Simulation summary

With optB88-vdW, we obtain for yttrium at the uranium position in ULiN<sub>2</sub> [#141] (25% Y) a density of states within about 0.4 eV of the Fermi level of 0.677 states/eV per atom, a spin polarisation near the Fermi level of 30.81 %, a net spin moment of the cell of 0.991 μB and a largest spin moment on one atom of 0.372 μB.